First-principles data

Cu3Zn7 (C2, no. 5) / DFT (PBE) / mean distance from the Zn site to its 12 nearest neighbours 2.691 Å